DFT results

Within r²SCAN+rVV10, antipolar orthorhombic Hf0.5Zr0.5O2 (space group Pbca) in which aluminum and gallium substitute for 6.25% and 6.25% of the cations, respectively, and 3.12% of the oxygen sites are left empty to compensate (cell and ions relaxed to zero stress, single Hf14Zr14Al2Ga2O62 SQS cell) (remark: not checked against measurements) is found to have a smallest of the three pseudocubic lattice parameters of 5.012 Å, a median of the three pseudocubic lattice parameters of 5.042 Å and a longest edge of the pseudocubic cell of 5.172 Å.

Within DFT (LDA), monoclinic (P21/c) HfO2 with Sc on 6.25% of cation sites and F on 3.12% of anion sites (cell and ions relaxed to zero stress, single Hf30Sc2O62F2 SQS cell) (remark: not checked against measurements) is found to have a smallest of the three pseudocubic lattice parameters of 5.054 Å, a median of the three pseudocubic lattice parameters of 5.133 Å and a longest edge of the pseudocubic cell of 5.220 Å.

Within DFT (LDA), antipolar orthorhombic Pbca ZrO2 (in-plane lattice fixed to the polar phase's (001) plane at -1% biaxial strain, most stable orientation of this phase) (remark: not checked against measurements) is found to have a smallest of the three pseudocubic lattice parameters of 4.966 Å, a median of the three pseudocubic lattice parameters of 5.057 Å and a longest edge of the pseudocubic cell of 5.161 Å.

O-deficient, Y-doped monoclinic ZrO2 (P21/c), 12.5% of cation sites holding Y and 3.12% of O sites empty for charge neutrality (film constrained in plane to the (111) net of the polar phase, biaxially strained by +2%, own lowest-energy orientation, alloy modeled by one Zr28Y4O62 SQS) was studied in DFT (PBEsol) (remark: not checked against measurements), where its smallest of the three pseudocubic lattice parameters equals 5.026 Å, its median of the three pseudocubic lattice parameters equals 5.157 Å and its longest edge of the pseudocubic cell equals 5.347 Å.

O-deficient, Cd-doped monoclinic ZrO2 (P21/c), 6.25% of cation sites holding Cd and 3.12% of O sites empty for charge neutrality (cell and ions relaxed to zero stress, single Zr30Cd2O62 SQS cell) was studied in DFT (PBEsol) (remark: not checked against measurements), where its smallest of the three pseudocubic lattice parameters equals 5.149 Å, its median of the three pseudocubic lattice parameters equals 5.192 Å and its longest edge of the pseudocubic cell equals 5.321 Å.

Within r²SCAN+rVV10, antipolar orthorhombic (Pbca) Hf0.5Zr0.5O2 with Y on 6.25% of the cation sites, Ga on 6.25% of the cation sites and compensating vacancies on 3.12% of the O sites (stress-free, one quasi-random Hf14Zr14Y2Ga2O62 cell) (remark: not checked against measurements) is found to have a smallest of the three pseudocubic lattice parameters of 5.028 Å, a median of the three pseudocubic lattice parameters of 5.091 Å and a longest edge of the pseudocubic cell of 5.234 Å.

Within DFT (PBEsol), P42/nmc-phase HfO2 whose cation sites are 6.25% Pr and whose O sites are 1.56% vacant, the vacancies compensating the dopant (cell and ions relaxed to zero stress, single Hf30Pr2O63 SQS cell) (remark: not checked against measurements; the tetragonal cell is distorted, and is tetragonal only on average) is found to have a smallest of the three pseudocubic lattice parameters of 5.093 Å, a median of the three pseudocubic lattice parameters of 5.095 Å and a longest edge of the pseudocubic cell of 5.176 Å.

Within DFT (r2SCAN), Pca2₁ Hf0.5Zr0.5O2 with 6.25% Gd on cation sites, compensated by vacancies on 1.56% of O sites (film constrained in plane to the (111) net of the polar phase, biaxially strained by +1%, own lowest-energy orientation, alloy modeled by one Hf15Zr15Gd2O63 SQS) (remark: not checked against measurements) is found to have a smallest of the three pseudocubic lattice parameters of 5.094 Å, a median of the three pseudocubic lattice parameters of 5.129 Å and a longest edge of the pseudocubic cell of 5.302 Å.

Within DFT (r2SCAN), P42/nmc-phase Hf0.5Zr0.5O2 whose cation sites are 3.12% Ba and whose O sites are 1.56% vacant, the vacancies compensating the dopant (film constrained in plane to the (001) net of the polar phase, biaxially strained by +2%, own lowest-energy orientation, alloy modeled by one Zr16Hf15BaO63 SQS) (remark: not checked against measurements; the tetragonal cell is distorted, and is tetragonal only on average) is found to have a smallest of the three pseudocubic lattice parameters of 5.102 Å, a median of the three pseudocubic lattice parameters of 5.156 Å and a longest edge of the pseudocubic cell of 5.394 Å.

antipolar orthorhombic (Pbca) HfO2 (clamped to the polar phase's (001) plane at +2% biaxial strain, in its own lowest orientation) was studied in DFT (r2SCAN) (remark: not checked against measurements), where its smallest of the three pseudocubic lattice parameters equals 4.931 Å, its median of the three pseudocubic lattice parameters equals 5.130 Å and its longest edge of the pseudocubic cell equals 5.352 Å.

P42/nmc-phase Hf0.5Zr0.5O2 whose cation sites are 12.5% La and whose O sites are 3.12% vacant, the vacancies compensating the dopant (cell and ions relaxed to zero stress, single Hf14Zr14La4O62 SQS cell) was studied in DFT (PBEsol) (remark: not checked against measurements; the tetragonal cell is distorted, and is tetragonal only on average), where its smallest of the three pseudocubic lattice parameters equals 5.148 Å, its median of the three pseudocubic lattice parameters equals 5.158 Å and its longest edge of the pseudocubic cell equals 5.165 Å.

Within DFT (r2SCAN), centrosymmetric orthorhombic (Pbcn) HfO2 with Ce dopants on 9.38% of the metal sites (cell and ions relaxed to zero stress, single Hf29Ce3O64 SQS cell) is found to have a smallest of the three pseudocubic lattice parameters of 4.961 Å, a median of the three pseudocubic lattice parameters of 5.248 Å and a longest edge of the pseudocubic cell of 5.732 Å.

tetragonal HfO2 in P42/nmc with Y at 6.25% of the cation sites, compensating O vacancies at 1.56% and non-compensating O vacancies at 1.56% of the O sites (cell and ions relaxed to zero stress, single Hf30Y2O62 SQS cell) was studied in DFT (PBEsol) (remark: not checked against measurements; the tetragonal cell is distorted, and is tetragonal only on average), where its smallest of the three pseudocubic lattice parameters equals 5.072 Å, its median of the three pseudocubic lattice parameters equals 5.075 Å and its longest edge of the pseudocubic cell equals 5.152 Å.

Within DFT (r2SCAN), tetragonal (P42/nmc) HfO2 with Mg on 6.25% of the cation sites and Ta on 12.5% of the cation sites (stress-free, one quasi-random Hf26Ta4Mg2O64 cell) (remark: not checked against measurements; the tetragonal cell is distorted, and is tetragonal only on average) is found to have a smallest of the three pseudocubic lattice parameters of 5.035 Å, a median of the three pseudocubic lattice parameters of 5.064 Å and a longest edge of the pseudocubic cell of 5.210 Å.

Within r²SCAN+rVV10, the P21/c polymorph of HfO2 with an overall cation-site La occupancy of 6.25%, a compensating O-site vacancy fraction of 1.56% and the dopants ordered to fill contiguous cation planes one at a time, perpendicular to the polar polymorph's c axis (variable-cell relaxation to zero stress, Hf30La2O63 supercell) (remark: not checked against measurements) is found to have a smallest of the three pseudocubic lattice parameters of 5.133 Å, a median of the three pseudocubic lattice parameters of 5.216 Å and a longest edge of the pseudocubic cell of 5.280 Å.

O-deficient, Gd-doped monoclinic HfO2 (P21/c), 6.25% of cation sites holding Gd and 1.56% of O sites empty for charge neutrality (film constrained in plane to the (111) net of the polar phase, biaxially strained by +2%, own lowest-energy orientation, alloy modeled by one Hf30Gd2O63 SQS) was studied in DFT (PBEsol) (remark: not checked against measurements), where its smallest of the three pseudocubic lattice parameters equals 4.965 Å, its median of the three pseudocubic lattice parameters equals 5.123 Å and its longest edge of the pseudocubic cell equals 5.311 Å.

antipolar orthorhombic (Pbca) ZrO2 with Ca on 3.12% of the cation sites and compensating vacancies on 1.56% of the O sites (clamped to the polar phase's (001) plane at -3% biaxial strain, in its own lowest orientation, one quasi-random Zr31CaO63 cell) was studied in DFT (PBEsol) (remark: not checked against measurements), where its smallest of the three pseudocubic lattice parameters equals 4.903 Å, its median of the three pseudocubic lattice parameters equals 5.101 Å and its longest edge of the pseudocubic cell equals 5.303 Å.

Within DFT (PBEsol), antipolar orthorhombic Hf0.5Zr0.5O2 (space group Pbca) in which yttrium and scandium substitute for 3.12% and 3.12% of the cations, respectively, and 1.56% of the oxygen sites are left empty to compensate (cell and ions relaxed to zero stress, single Hf15Zr15YScO63 SQS cell) (remark: not checked against measurements) is found to have a smallest of the three pseudocubic lattice parameters of 5.018 Å, a median of the three pseudocubic lattice parameters of 5.079 Å and a longest edge of the pseudocubic cell of 5.235 Å.

Within DFT (r2SCAN), P42/nmc-phase Hf0.5Zr0.5O2 whose cation sites are 3.12% Mg and whose O sites are 1.56% vacant, the vacancies compensating the dopant (film constrained in plane to the (001) net of the polar phase, biaxially strained by +1%, own lowest-energy orientation, alloy modeled by one Zr16Hf15MgO63 SQS) (remark: not checked against measurements; the tetragonal cell is distorted, and is tetragonal only on average) is found to have a smallest of the three pseudocubic lattice parameters of 5.063 Å, a median of the three pseudocubic lattice parameters of 5.100 Å and a longest edge of the pseudocubic cell of 5.310 Å.

O-deficient, Sb-doped monoclinic Hf0.5Zr0.5O2 (P21/c), 6.25% of cation sites holding Sb and 1.56% of O sites empty for charge neutrality (cell and ions relaxed to zero stress, single Hf15Zr15Sb2O63 SQS cell) was studied in hybrid DFT (HSE06) (remark: not checked against measurements), where its smallest of the three pseudocubic lattice parameters equals 5.151 Å, its median of the three pseudocubic lattice parameters equals 5.213 Å and its longest edge of the pseudocubic cell equals 5.326 Å.

t-HfO2 (space group P42/nmc) co-doped with 3.12% La and 3.12% Al on cation sites plus 1.56% compensating V_O per O site (cell and ions relaxed to zero stress, single Hf30LaAlO63 SQS cell) was studied in DFT (LDA) (remark: not checked against measurements; the tetragonal cell is distorted, and is tetragonal only on average), where its smallest of the three pseudocubic lattice parameters equals 5.030 Å, its median of the three pseudocubic lattice parameters equals 5.050 Å and its longest edge of the pseudocubic cell equals 5.058 Å.

Within DFT (LDA), O-deficient, Ba-doped monoclinic Hf0.75Zr0.25O2 (P21/c), 3.12% of cation sites holding Ba and 1.56% of O sites empty for charge neutrality (cell and ions relaxed to zero stress, single Hf23Zr8BaO63 SQS cell) (remark: not checked against measurements) is found to have a smallest of the three pseudocubic lattice parameters of 5.058 Å, a median of the three pseudocubic lattice parameters of 5.177 Å and a longest edge of the pseudocubic cell of 5.227 Å.

Within DFT (r2SCAN), orthorhombic antipolar ZrO2 (space group No. 61, Pbca) containing cerium on 6.25% of its cation sites (film constrained in plane to the (111) net of the polar phase, biaxially strained by +2%, own lowest-energy orientation, alloy modeled by one Zr30Ce2O64 SQS) (remark: not checked against measurements) is found to have a smallest of the three pseudocubic lattice parameters of 5.129 Å, a median of the three pseudocubic lattice parameters of 5.159 Å and a longest edge of the pseudocubic cell of 5.331 Å.

Ce-substituted Pca2₁ HfO2, 6.25% of cation sites (film constrained in plane to the (111) net of the polar phase, biaxially strained by +3%, own lowest-energy orientation, alloy modeled by one Hf30Ce2O64 SQS) was studied in DFT (r2SCAN) (remark: not checked against measurements), where its smallest of the three pseudocubic lattice parameters equals 5.130 Å, its median of the three pseudocubic lattice parameters equals 5.136 Å and its longest edge of the pseudocubic cell equals 5.345 Å.